formula; symmetry; system; functional; remark; surface energy [J/m^2]
PtSeTe (010); C2/m; 9.9 Å film; HSE06; doubtful: it includes the strain energy of another functional's geometry; 0.9